Computed values

GGA-PBEsol gives KAuICl (space group R3m) an elastic stiffness constant C44 of 0.22 GPa.

SevenNet-l3i5 (machine-learned potential) gives Cs2PdCuCl6 (space group I4/mmm) (remark: doubtful: the cell is unstable against strain in DFT) an elastic stiffness constant C44 of 8.53 GPa, a Hill-averaged Poisson ratio of 0.294, a polycrystalline longitudinal sound velocity of 2.571 km s⁻¹, a polycrystalline transverse sound velocity of 1.389 km s⁻¹ and an elastic-constant Debye temperature T_D of 150.9 K.

PET-MAD-S 1.6 (machine-learned potential) predicts that BaMg2Bi2 (space group I4/mmm) has an elastic stiffness constant C44 of 10.07 GPa, a Hill-averaged Poisson ratio of 0.282, a polycrystalline longitudinal sound velocity of 2.921 km s⁻¹, a polycrystalline transverse sound velocity of 1.610 km s⁻¹ and an elastic-constant Debye temperature T_D of 167.2 K.

PET-OMat-S (machine-learned potential) gives Ga6AlSb7 (space group I-4m2) an elastic stiffness constant C44 of 37.51 GPa, a Hill-averaged Poisson ratio of 0.236, a H_V (empirical estimate) of 4.471 GPa, a polycrystalline longitudinal sound velocity of 4.088 km s⁻¹, a polycrystalline transverse sound velocity of 2.404 km s⁻¹ and an elastic-constant Debye temperature T_D of 255.2 K.

PET-OMat-S (machine-learned potential) predicts that TiCr2CN2 (space group P3m1) has an elastic stiffness constant C44 of 200.3 GPa, a Hill-averaged Poisson ratio of 0.229, a polycrystalline longitudinal sound velocity of 10.04 km s⁻¹, a polycrystalline transverse sound velocity of 5.949 km s⁻¹ and an elastic-constant Debye temperature T_D of 956.6 K.

PET-MAD-S 1.6 (machine-learned potential) predicts that TlHF2 (space group R-3m) has an elastic stiffness constant C44 of 1.31 GPa, a Hill-averaged Poisson ratio of 0.441, a polycrystalline longitudinal sound velocity of 2.300 km s⁻¹, a polycrystalline transverse sound velocity of 0.749 km s⁻¹ and an elastic-constant Debye temperature T_D of 94.51 K.

PET-OMat-S (machine-learned potential) predicts that η-Ti3N2 (space group R-3m) has an elastic stiffness constant C44 of 58.68 GPa, a Hill-averaged Poisson ratio of 0.298, a polycrystalline longitudinal sound velocity of 7.830 km s⁻¹, a polycrystalline transverse sound velocity of 4.201 km s⁻¹ and an elastic-constant Debye temperature T_D of 621.7 K.

PET-OMat-S (machine-learned potential) gives AuCuIn2Te4 (space group I-42m) an elastic stiffness constant C44 of 23.16 GPa, a Hill-averaged Poisson ratio of 0.330, a polycrystalline longitudinal sound velocity of 3.164 km s⁻¹, a polycrystalline transverse sound velocity of 1.594 km s⁻¹ and an elastic-constant Debye temperature T_D of 166.3 K.